[LAK on r²SCAN geometries] amorphous multicomponent oxide with In, Ga and Zn cations in a mole ratio of 2:3:1, O atom (bonded to 2 In and 1 Ga; 2.52 Å from the defect) at an O vacancy holding two H (charge 0; as two H on metals; the missing O was bonded to 1 In, 2 Ga and 1 Zn; nearest metals Ga at 2.0 Å, Ga at 2.2 Å, In at 2.3 Å, Zn at 2.8 Å and Ga at 3.4 Å) (remark: such values missed their lab check; a learned potential made the glass): ¹⁷O quadrupole coupling constant (C_Q) = 3.08 MHz
[PBE0-D3(BJ)//ωB97X-D3(BJ)] gas-phase dissociation CrO2(OEt)2 → CrO(OEt)2 + O (remark: not checked against measurements; the double hybrid and the other functionals disagree): BDE(0 K) = 4.19 eV
[LAK ΔSCF on r²SCAN geometries] monoclinic ZrO2(010) between TiN(001) electrodes with 5.5 more O per nm², Zr atom (bonded to 6 O at 2.07 to 2.33 Å and 1 N at 2.35 Å; bonded to the added N; 3.0 Å into the monoclinic ZrO2(010) from the electrode's outer plane) at N on O's site (0.7 Å outside the electrode's outer plane) in a stack (remark: atoms' shifts narrowly missed their lab check; one small model of the interface; includes a wider rearrangement of the stack; atoms move off their sites; without the defect, a final state screened by an electron from the metal, up to 1 eV under the poorly screened one; a final state screened by an electron from the metal, up to 1 eV under the poorly screened one): ΔBE (Zr 3d, same atom, with defect minus without) = 0.07 eV
[PBEsol on r²SCAN+rVV10 geometries] a shorted capacitor of polar (Pca21) Hf0.5Zr0.5O2 (001) between Mo(110) electrodes, 10 cation planes thick, ordered alloy, bcc Mo strained to fit the film, abrupt single-domain model, polarization counted from cubic fluorite (remark: not checked against measurements): out-of-plane electric field in the film (negative when opposite to the polarization) = -0.5 MV/cm